First-principles data

When K4ZrSe4 (space group P42/nmc) is calculated with G₀W₀@r2SCAN, the calculated band gap by G0W0 is 4.62 eV.

We ran PBEsol on a (110) slab of CePt2Be2N (space group I4/mmm, tetragonal) and found that its work function is 4.0 eV.